Computed values

La3ZnIn2 in P4/mmm, +0.75% biaxial strain in the (001) plane
functional: HSE06
frequency of the lowest Γ-point optical mode (negative values denote imaginary frequencies): 60.02 cm-1